Computed values

Within DFT-r2SCAN, BrI3N4Th4 (No. 107) is found to have an E_form of -2.16 eV per atom. Within DFT-r2SCAN, C4HfSnZr2 (No. 156) is found to have a conduction-band effective mass of 0.55 m0. Within DFT-PBEsol, GeSiTa2 (No. 65) is found to have an E_form of -0.22 eV per atom. Within GW (G0W0 from r2SCAN), InO3Sc (No. 148) is found to have a calculated minimum direct band gap of 5.166 eV. Within N12, AgCaSi3 (No. 107) is found to have an electronic density of states near the Fermi level (within about 0.2 eV) of 0.192 states/eV per atom. Se8Ta2WZr (No. 156) was studied in optB88-vdW, where its cell volume per atom equals 23.3 Å3/atom. Al5N6Sc (No. 157) (keeping the GaAl5N6 lattice) was studied in DFT-r2SCAN, where its calculated E_gap equals 4.51 eV. Ti3Ir2ZnGa2Al (Amm2) was studied in optB88-vdW, where its electronic density of states near the Fermi level (within about 0.2 eV) equals 0.774 states/eV per atom. CaPt3Cu2 (P6/mmm) was studied in PET-OMat-S (machine-learned potential), where its E_form equals -0.51 eV per atom. Within HSEsol+SOC, AgAuTe2 (No. 156) is found to have a cell volume per atom of 28.8 Å3/atom. Within optPBE-vdW, TiSn3S5Se3 (P3m1) is found to have an orientationally averaged effective hole mass (harmonic average) of 0.294 m0. Within DFT-r2SCAN, InAlP2 (I-42d) (+1.5% biaxial strain in the (001) plane) is found to have a strain energy of 3.572 meV per atom and a mean in-plane stress (negative in compression) of 1.638 GPa.